Computed values

Formula	Space group	Functional	Result
MnTaGaC	P-3m1	r2SCAN	mean atomic volume 12.9 A^3/atom
HfSnTe4	P3m1	r2SCAN+D3(BJ)	theoretical density 6.928 g/cm3; mean NN distance 2.911 Å; unit-cell parameter a 4.042 Å; lattice constant c 13.68 Å; average of the 6 shortest interatomic distances from the Hf site 2.897 Å